When CFeNiY$_2$ (P4/mmm) is calculated with r2SCAN with spin–orbit coupling, the Fe orbital moment for magnetization along the a axis is 0.025 Bohr magnetons.